Q: What does mBEEF give for UTcC2 (Pnma)?
A: The average DOS within approximately ±0.4 eV of the Fermi level is 1.231 states/eV per atom.

Task: estimate the PBEsol result for NbZr5N5 (C2/m).
Answer: average DOS within approximately ±0.4 eV of the Fermi level 0.424 states/eV per atom

Q: What does r²SCAN give for Nb2MoIr3Co6 (Pmmm, No. 47) (-1.2% isotropic strain within the (001) plane)?
A: The average DOS within approximately ±0.4 eV of the Fermi level is 0.650 states/eV per atom, the degree of spin polarisation around EF is -30.09 % and the largest atomic spin magnetic moment is 1.046 μB.

Q: What does PBEsol give for Ti5Ir7 (P-3m1, No. 164)?
A: The average DOS within approximately ±0.4 eV of the Fermi level is 1.158 states/eV per atom.

Q: What does rMS-RPBEl give for Ca3MgB16 (Pm, No. 6)?
A: The average DOS within approximately ±0.4 eV of the Fermi level is 0.023 states/eV per atom.

Q: What does N12-SX give for ordered Zr0.5Ti0.5Si2 (P-1, No. 2)?
A: The average DOS within approximately ±0.4 eV of the Fermi level is 0.204 states/eV per atom.

Task: estimate the PBEsol result for CoIrAl (F-43m, No. 216) (up-up-down spin configuration).
Answer: average DOS within approximately ±0.4 eV of the Fermi level 1.084 states/eV per atom, degree of spin polarisation around EF -12.46 % and largest atomic spin magnetic moment 1.684 μB

Task: estimate the optB88-vdW result for WGa12 (Im-3, No. 204).
Answer: average DOS within approximately ±0.4 eV of the Fermi level 0.309 states/eV per atom

Task: estimate the PBEsol result for B5Al3PSb7 (Pmm2, No. 25).
Answer: average DOS within approximately ±0.4 eV of the Fermi level 0.105 states/eV per atom

Q: What does OFR2 give for Sr3Cu2Zn2As4 (P-3m1) (+2.4% biaxial strain in the (0001) plane)?
A: The average DOS within approximately ±0.4 eV of the Fermi level is 0.038 states/eV per atom.

Task: estimate the vdW-DF3-opt2 result for V12PbAs3 (Fm-3, No. 202).
Answer: average DOS within approximately ±0.4 eV of the Fermi level 0.901 states/eV per atom

Task: estimate the r²SCAN result for Hf6VCrMn8 (I4/mmm) (remark: doubtful).
Answer: average DOS within approximately ±0.4 eV of the Fermi level 0.928 states/eV per atom, degree of spin polarisation around EF -47.22 % and largest atomic spin magnetic moment 3.551 μB

Task: estimate the rSCAN result for SnPtNi6 (P4/mmm).
Answer: average DOS within approximately ±0.4 eV of the Fermi level 0.965 states/eV per atom, degree of spin polarisation around EF -47.80 % and largest atomic spin magnetic moment 0.840 μB

Q: What does PBEsol+SOC give for Ba3FeSn2O9 (P-3m1, No. 164) (P = 2.5 GPa)?
A: The average DOS within approximately ±0.4 eV of the Fermi level is 0.159 states/eV per atom and the largest single-atom μ_orb (magnitude) is 0.013 μB.

Q: What does rev-vdW-DF2 give for Zr3S2Se2Te2 (P3m1) (P3m1 order with 33% unlike pairs)?
A: The average DOS within approximately ±0.4 eV of the Fermi level is 0.294 states/eV per atom.

Task: estimate the HSEsol result for Pt4Se7Te (P3m1).
Answer: average DOS within approximately ±0.4 eV of the Fermi level 0.204 states/eV per atom

Task: estimate the PBEsol result for Cu2SnTe3 (Cc, No. 9) (uniaxial strain ε = -1% along [001]).
Answer: average DOS within approximately ±0.4 eV of the Fermi level 0.253 states/eV per atom, strain energy Es 0.571 meV per atom and axial stress under uniaxial loading (tensile positive) -0.568 GPa

Task: estimate the PBEsol+SOC result for Fe2AgS4 (Fd-3m, No. 227) (remark: not the ground state).
Answer: average DOS within approximately ±0.4 eV of the Fermi level 0.977 states/eV per atom, largest atomic spin magnetic moment 1.313 μB and largest single-atom μ_orb (magnitude) 0.085 μB

Task: estimate the PBEsol+SOC result for CoPt2Pd5 (I4/mmm, No. 139) ((001)-layered antiferromagnetic order).
Answer: average DOS within approximately ±0.4 eV of the Fermi level 1.454 states/eV per atom, largest atomic spin magnetic moment 2.150 μB and largest single-atom μ_orb (magnitude) 0.152 μB

Q: What does r²SCAN give for Fe2Ir3 (C2/m, No. 12) (120° spiral magnetic order)?
A: The average DOS within approximately ±0.4 eV of the Fermi level is 0.884 states/eV per atom and the largest atomic spin magnetic moment is 3.059 μB.

Task: estimate the LDA result for MnAuSe4 (P2/m) (spins up-up-down).
Answer: average DOS within approximately ±0.4 eV of the Fermi level 0.511 states/eV per atom, degree of spin polarisation around EF -12.13 %, largest atomic spin magnetic moment 2.053 μB and energy relative to the ferromagnetically initialized state 65.22 meV per Mn atom

Task: estimate the r2SCAN+SOC result for BaAu2 (Cmmm, No. 65).
Answer: average DOS within approximately ±0.4 eV of the Fermi level 0.395 states/eV per atom

Task: estimate the PBEsol result for Fe2CoMn3 (P2/m, No. 10) (-1.5% isotropic strain within the (010) plane).
Answer: average DOS within approximately ±0.4 eV of the Fermi level 1.267 states/eV per atom, largest atomic spin magnetic moment 1.090 μB, strain energy Es 9.326 meV per atom and average in-plane stress (tensile positive) -10.04 GPa

Task: estimate the optB86b-vdW result for Sn9Si2C (P3m1, No. 156) (uniaxial strain ε = -2.4% along [1-100]).
Answer: average DOS within approximately ±0.4 eV of the Fermi level 0.226 states/eV per atom

Task: estimate the WC result for WCu6Al5 (Cmmm, No. 65).
Answer: average DOS within approximately ±0.4 eV of the Fermi level 0.389 states/eV per atom

Q: What does HSE06 give for Ir2AuCu21 (P2/m, No. 10)?
A: The average DOS within approximately ±0.4 eV of the Fermi level is 0.319 states/eV per atom.

Q: What does OFR2 give for Cu3Bi (R-3m, No. 166)?
A: The average DOS within approximately ±0.4 eV of the Fermi level is 0.337 states/eV per atom.

Q: What does HSE06 give for NbW3Ni4Ge4 (Pm, No. 6) (under biaxial strain of +1.5% in the (001) plane, other dimensions fixed)?
A: The average DOS within approximately ±0.4 eV of the Fermi level is 0.300 states/eV per atom, the strain energy Es is 9.076 meV per atom and the average in-plane stress (tensile positive) is 6.943 GPa.

Q: What does OFR2 give for Zr3TaC2 (P-3m1, No. 164)?
A: The average DOS within approximately ±0.4 eV of the Fermi level is 0.745 states/eV per atom.

Task: estimate the GAM result for Pu3Al (P4mm) (+3.6% biaxial strain in the (001) plane, other dimensions held).
Answer: average DOS within approximately ±0.4 eV of the Fermi level 2.665 states/eV per atom and largest atomic spin magnetic moment 5.078 μB

Task: estimate the LDA result for Ge3Si2C (P3m1, No. 156) (+2% isotropic strain within the (10-10) plane).
Answer: average DOS within approximately ±0.4 eV of the Fermi level 0.157 states/eV per atom

Task: estimate the LDA result for Pu (P63/m, No. 176) (remark: doubtful).
Answer: average DOS within approximately ±0.4 eV of the Fermi level 3.030 states/eV per atom, degree of spin polarisation around EF 42.79 % and largest atomic spin magnetic moment 2.781 μB